## H-saturated Si(100)-2×1 (two H per dimer, one on each Si), band of the Si-H stretch of SiH bonded to three Si (the 2nd highest in wavenumber of 3 such; 2 modes per cell) at the reacting site after the step Si-H* + Ir(acac)3 → Si-Ir(acac)2* + Hacac, 1.2 nm² cell
r2SCAN+rVV10 results
remark: the product may have lower forms
ω<sub>harm</sub> (lowest mode of the band): 2204 cm⁻¹
maximum harmonic wavenumber among the band's modes: 2219 cm⁻¹

## bare Ru(0001), band of the C-H stretch of CH3 bonded to N (the 6th highest in wavenumber of 7 such; 4 modes per cell) at the reacting site after the step Ta(NMe2)5 → Ta(NMe2)4* + NMe2*, 1.0 nm² cell
r2SCAN+rVV10 results
remark: such values missed their lab check in r2SCAN+rVV10; the product may have lower forms
ω<sub>harm</sub> (lowest mode of the band): 2751 cm⁻¹
maximum harmonic wavenumber among the band's modes: 2838 cm⁻¹